First-principles data

LiCu2 [P-3m1] by DFT (r2SCAN) -> E_form 0.02 eV atom⁻¹
trigonal Nb₂CN [P-3m1, no. 164], P-3m1 ordering, 8% unlike pairs by PW91 (remark: doubtful: it includes the strain energy of another functional's geometry) -> E_form -0.96 eV atom⁻¹
KAsSiO [R3m] by LAK (remark: doubtful: it includes the strain energy of another functional's geometry) -> E_form -0.68 eV atom⁻¹
orthorhombic germanium dioxide (GeO₂) [C222₁, no. 20] by DFT (PBE) -> E_form -1.56 eV atom⁻¹; vs experiment: GeO2 (phase not stated): formation enthalpy -1.86 eV/atom (298 K)
trigonal InAl₅N₅P [P3m1, no. 156] by DFT-LDA (remark: doubtful: it includes the strain energy of another functional's geometry) -> E_form -1.17 eV atom⁻¹
orthorhombic TaW₂MoSe₈ [Pmm2, no. 25] by PBE+D3(BJ) -> E_form -0.64 eV atom⁻¹
tetragonal tantalum pentoxide (Ta₂O₅) [I4/mmm, no. 139] by LAK (remark: doubtful: it includes the strain energy of another functional's geometry) -> E_form -3.06 eV atom⁻¹; vs experiment: Ta2O5 (phase not stated): formation enthalpy -2100 kJ/mol, or -3.1 eV/atom (298 K)
monoclinic Ge₂Sb₂S₂Te₃ [Cm, no. 8] by DFT (PBE) -> E_form -0.08 eV atom⁻¹
trigonal Ge₂SbGaTe₅ [P3m1, no. 156] by DFT-LDA (remark: doubtful: it includes the strain energy of another functional's geometry) -> E_form -0.06 eV atom⁻¹
Cu2SiP2Cl2 [Fmm2] by PET-OMat-S (machine-learned potential) -> E_form -0.31 eV atom⁻¹
KAgTe [P4/nmm] by RPBE (remark: doubtful: it includes the strain energy of another functional's geometry) -> E_form -0.58 eV atom⁻¹
hexagonal Mo₂VSnS₈ [P-6m2, no. 187] by PBE+D3(BJ) -> E_form -0.74 eV atom⁻¹
rhombohedral Ir₄GeSi₃ [R3, no. 146] by MACE-MPA-0 (machine-learned potential) -> E_form -0.48 eV atom⁻¹
monoclinic cesium lithium molybdate (CsLiMoO₄) [Cm, no. 8] by DFT (r2SCAN) (remark: doubtful: it includes the strain energy of another functional's geometry) -> E_form -2.22 eV atom⁻¹
monoclinic Zr₃TiSnAl₃ [Pm, no. 6] by DFT (PBEsol) (remark: doubtful: it includes the strain energy of another functional's geometry) -> E_form -0.43 eV atom⁻¹
SiSn [P63mc] by r2SCAN+rVV10 -> E_form 0.17 eV atom⁻¹
tetragonal NaLiAsPN₄ [I-4, no. 82] by PET-OMAD-S (machine-learned potential) -> E_form -0.45 eV atom⁻¹
K2Sn2Se5 [C2/c] by DFT (PBEsol) (remark: doubtful: it includes the strain energy of another functional's geometry) -> E_form -0.72 eV atom⁻¹
GdCo4B4 [P42/nmc] by PBE+U -> E_form -0.47 eV atom⁻¹
hexagonal Ru₂Co [P-62m, no. 189] by DFT (PBE) -> E_form 0.12 eV atom⁻¹
tetragonal PtNi₃Al₄ [P4/mmm, no. 123] by DFT (r2SCAN) -> E_form -0.76 eV atom⁻¹
C14 TiCr₂ by PET-OMat-S (machine-learned potential) -> E_form -0.09 eV atom⁻¹
orthorhombic Cu₂CoAg [Pmmm, no. 47] by LAK (remark: doubtful: it includes the strain energy of another functional's geometry) -> E_form 0.24 eV atom⁻¹
tetragonal Na₂SrSiS₄ [I-42m, no. 121] by PBEsol+D3(BJ) (remark: doubtful: it includes the strain energy of another functional's geometry) -> E_form -1.42 eV atom⁻¹